First-principles data

Q: What does vdW-DF-C09 give for the (110) surface of YTi2Co3 (P4/mmm) (6.3 Å film)?
A: The electron work function is 3.31 eV.

Task: estimate the LDA result for the Hf2AlSi2(100) surface (Immm, No. 71) (7.7-Å-thick slab).
Answer: electronic density of states near the Fermi level (within about 0.2 eV) 0.601 states/eV per atom

Task: estimate the HSE03 result for the (10-10) surface of GdCuCd (P-62m) (12.8 Å film).
Answer: theoretical electronic band gap 0.00 eV

Q: What does PBEsol give for Fe9AlGa2 (P-3m1, No. 164)?
A: The formation energy referenced to the Pm-3m phases of Fe3Ga and Fe3Al is 1.298 meV atom⁻¹, the VRH Poisson's ratio is 0.344, the polycrystalline longitudinal elastic wave velocity v_l is 5.859 km s⁻¹, the transverse acoustic velocity v_T in polycrystalline form is 2.858 km s⁻¹ and the Debye temperature from elastic constants is 421.6 K.

Q: What does r2SCAN+D3(BJ) give for an Au_Mg center in Rb3MgH5 (I4/mcm, No. 140) (on 1 of 4 sublattice sites) (remark: doubtful)?
A: The theoretical largest gap near E_F is 1.339 eV.

Q: What does MACE-MPA-0 (machine-learned potential) give for a nanosheet of Bi2O2BrI (P4mm, No. 99) (1-layer slab) (remark: doubtful: it includes the strain energy of another functional's geometry)?
A: The heat of formation is -1.24 eV/atom.

Task: estimate the r2SCAN result for Zn5CdS2SeTe3 (Cm, No. 8).
Answer: directionally averaged hole effective mass (harmonic mean) 0.273 m₀ and formation energy referenced to the Cm phases of Cd6S2SeTe3 and Zn6S2SeTe3 -6.496 meV atom⁻¹

Q: What does HSE06 give for YBi2ScO6 (P1, No. 1)?
A: The strong-absorption onset (α = 10 μm⁻¹) is 4.105 eV, the optical reflectivity at a wavelength of 589 nm is 15.34 %, the 589 nm refractive index is 2.288, the optical extinction coefficient at a wavelength of 589 nm is 0.000, the 193 nm refractive index is 2.681 and the optical extinction coefficient at a wavelength of 193 nm is 1.337.